O_i point defect near the interface of a-HfO2 on a-In2O3, host a-In2O3, depth from interface 1: 6.9 Å, bonded neighbors: 2 O at q = +2, 4 In at q = -2 by TASK (remark: one site in one model; a metastable level in HSE06; the glass itself may hold the carrier; its depth differs with its charge; the same calculation in HSE06 missed its lab check) => (+2/+1) charge transition level above the VBM of amorphous In2O3 0.44 eV, (+1/0) charge transition level above the VBM of amorphous In2O3 0.89 eV, (0/-1) charge transition level above the VBM of amorphous In2O3 1.03 eV, (-1/-2) charge transition level above the VBM of amorphous In2O3 0.49 eV